We ran DFT-PBEsol on MoVN₂ (101̄0) (No. 164) (9.6 Å thick) and found that its work function is 4.43 eV.
When a sheet of CdI2-type MgI₂ (No. 164) (3-layer) is calculated with HSE06@PBE, the ionization energy is 6.98 eV.
We ran DFT (LDA) on a sheet of NaSbSeTe (No. 31) (layer count 1) and found that its electron affinity is 4.62 eV.
We ran DFT-PBEsol on SnTi₃Mg₂O₁₀ (No. 8) (remark: doubtful) and found that its electron effective mass is 2.67 electron masses.
We ran PET-MAD-S 1.6 (machine-learned potential) on Ga₃AlAs₂P₂ (No. 35) and found that its energy of mixing from AlGa3P4 and AlGa3As4 in the P-43m structure is 8.861 meV/atom.
When SnGeO₄ (001) (No. 13) (5.1 Å thick) is calculated with PBE+D3(BJ), the electron affinity is 5.86 eV.
We ran DFT (r2SCAN) on the (110) surface of FeNiB (Fmmm) (5.3 Å film) and found that its magnetic moment is 0.86 μB per atom.
We ran rev-vdW-DF2 on a Bi-on-Ti substitution (Bi(Ti)) in 1T-TiS₂ (1/9 substitution) and found that its substitution energy is 5.14 eV.